PBEsol+DMFT predicts that hexagonal CrSe (P6_3/mmc) (remark: not the ground state) has a largest long-lived d-shell local moment in the paramagnetic state of 3.764 μ_B and a largest instantaneous d-electron local moment of 3.934 μ_B.
DFT (PBEsol) predicts that tetragonal ScGaAl2N4 (P-42m) (under biaxial strain of +0.5% in the (001) plane) has a calculated direct gap Eg,dir of 3.308 eV.
r2SCAN meta-GGA gives Cd2Zn3Te5 (I-4m2) a mean atomic volume of 31.1 Å^3/atom.
DFT (PBEsol) gives tetragonal ordered Mg0.5Cd0.5Se (P-4m2) a static dielectric constant ε0 of 8.9.
PET-OMAD-S (machine-learned potential) gives tetragonal Ta3B2 (P4/mbm) a mean atomic volume of 12.4 Å^3/atom.
r2SCAN meta-GGA gives wurtzite ZnS (P6_3mc) (pressurized to 6 GPa) a change in cell volume of -6.328 %.
DFT (PBEsol) gives orthorhombic Sn2Mo2CGe3 (Pmm2) a D_calc of 6.831 g cm⁻³, an average nearest-neighbor distance ⟨dNN⟩ of 2.359 Å, a lattice parameter a of 3.066 Å, a unit-cell edge length b of 3.498 Å, a length of lattice vector c of 14.94 Å and an average distance from the Mo site to the atoms in its nearest-neighbour shell of 2.319 Å.
DFT (PBEsol) predicts that HgInAlTe4 (I-4) (remark: doubtful) has a static dielectric constant ε0 of 14.6.
DFT (PBEsol) gives Pt6SnPb5 (R32) (-2.25% biaxial strain in the (0001) plane) a density of electronic states g(E) within roughly 0.4 eV on either side of the Fermi level of 0.448 states/eV per atom, a strain energy of 14.82 meV/atom and an average in-plane normal stress (+ tensile, − compressive) of -4.949 GPa.
r2SCAN meta-GGA predicts that monoclinic Ag2CdSnSTe3 (Cm) ([010] axis strained uniaxially by -1%) has a d_max from S to its first coordination shell of 2.601 Å and an average transverse strain of 0.355 %.
PET-OMAD-S (machine-learned potential) gives LuTi2Ga4 (I4/mmm) (+2.4% uniaxial strain along [001]) a frequency of the lowest Γ-point optical mode (negative values denote imaginary frequencies) of 52.44 cm-1.
TASK predicts that orthorhombic Ga2AlAsSb2 (Imm2) has a mh* (harmonic average over directions) of 0.165 mₑ.
TASK predicts that tetragonal Sc2AuIn (P4/mmm) (pressurized to 2 GPa) has a density of electronic states g(E) within roughly 0.2 eV on either side of the Fermi level of 0.559 states/eV per atom.
r2SCAN+rVV10 gives triclinic CaMnBr5Cl (P1) a lattice parameter a of 6.335 Å, a unit-cell edge length b of 6.708 Å, a length of lattice vector c of 6.761 Å, a D_calc of 3.781 g cm⁻³ and an average nearest-neighbor distance ⟨dNN⟩ of 2.446 Å.
r2SCAN+D3(BJ) gives triclinic AgAuBr2Cl2 (P-1) (under biaxial strain of -1.5% in the (001) plane) a strain energy of 0.756 meV/atom and an average in-plane normal stress (+ tensile, − compressive) of -0.320 GPa.
r2SCAN meta-GGA gives CuAg2VTe4 (P-42m) a ΔHf of -0.25 eV atom⁻¹.